When the tantalum nickel phosphide TaNi₂P₂ [P3̄m1, no. 164] is calculated with r2SCAN+rVV10, the atomic volume is 13.3 Å3/atom. We ran PET-OMat-S (machine-learned potential) on LiTaPtZn intermetallic [F4̄3m, no. 216] and found that its atomic volume is 14.7 Å3/atom. When the gallium aluminum nitride GaAlN₂ [P3m1, no. 156] (3 GPa) is calculated with PET-OMAD-S (machine-learned potential), the atomic volume is 10.8 Å3/atom. We ran EAM (force field) on PtAu₂ intermetallic [Cmcm, no. 63] and found that its atomic volume is 16.3 Å3/atom. When Y₂Co₂In intermetallic [Immm, no. 71] is calculated with DFT (r2SCAN), the atomic volume is 20.6 Å3/atom. When TiMo7 [P4/mmm] is calculated with hybrid DFT (HSE06), the atomic volume is 15.4 Å3/atom. When BaMg2AgSi [I4mm] is calculated with PET-OMAD-S (machine-learned potential), the atomic volume is 24.5 Å3/atom. When the lithium vanadium fluoride LiVF₆ [C2/m, no. 12] is calculated with PET-MAD-S 1.6 (machine-learned potential), the atomic volume is 12.9 Å3/atom. When Ge₃HfO₈ [Cmmm, no. 65] is calculated with DFT (r2SCAN), the atomic volume is 10.1 Å3/atom. We ran GFN1-xTB (tight binding) on Si₄GeSn₃ [Pmm2, no. 25] (1 GPa) and found that its atomic volume is 25.3 Å3/atom. When Lu3SeP2 [Immm] is calculated with hybrid DFT (HSE06), the atomic volume is 21.5 Å3/atom. When the rubidium mercury scandium fluoride RbHgScF₆ [P312, no. 149] is calculated with SevenNet-l3i5 (machine-learned potential), the atomic volume is 20.2 Å3/atom. When GaInCu₂Se₂Te₂ [C2, no. 5] (+1.5% equibiaxial strain in (001)) is calculated with r2SCAN+rVV10, the atomic volume is 26.0 Å3/atom. We ran DFT (LDA) on In₂BSb₃ [I4̄m2, no. 119] and found that its atomic volume is 27.5 Å3/atom. When the rubidium potassium lithium selenide RbKLi₂Se₂ [P4mm, no. 99] (+3% equibiaxial strain in (110)) is calculated with DFT (PBEsol), the atomic volume is 26.1 Å3/atom. We ran DFT (PBEsol) on Ga₇P₂Sb₅ [R3m, no. 160] and found that its atomic volume is 26.0 Å3/atom.